r2SCAN+rVV10 run on ZnF2(110), ligand transfer F* + SiHCl(CH3)2 → Cl* + SiHF(CH3)2, which hands Cl to a top Zn atom (originally bonded to 5 F), 1.65 nm² cell finished: length of the newly formed Cl-Zn bond in the product = 2.60 Å